compound, method, remark, result
orthorhombic W2C (101) grown on hexagonal InN (0001)A, r2SCAN+rVV10, this method failed a lab check: work of separation, ideal work of separation 3.72 J m⁻²
chalcopyrite MgGeAs2 (001)/tetragonal ZnSnAs2 (100) heterojunction, r2SCAN+rVV10, not checked against measurements, valence-band offset (MgGeAs2 minus ZnSnAs2) -0.26 eV; conduction-band offset (MgGeAs2 minus ZnSnAs2) 0.68 eV